Computed values

tetragonal YInN2 (space group P4/mmm) by MACE-MPA-0 (machine-learned potential) -> ΔEf -0.71 eV per atom